First-principles data

RbNa₂MnO₄ (space group I-4, #82), using the RbNa₂ReO₄ cell parameters by LDA+U -> net moment 0.25 μB/atom
MnMoAs2 (space group Pmn21), spins up-up-down-down by N12 -> net moment 0.00 μB/atom